the RPA on the volume (on r2SCAN's orbitals) run on Ca2Al2SiO6(OH)2 (I-42m) finished: V_RPA = 11.51 Å³/atom
r2SCAN+rVV10 run on AgMn2AlTe4 (20-1) (C2) finished: surface energy = 0.6 J/m²
r2SCAN+U run on Ni2ScNbO6 (P-1) finished: formation energy from the elements = -2.5 eV atom⁻¹
r2SCAN run on η-Mn3N2 (I4/mmm) finished: μ_0M (r2SCAN) = 0.00 T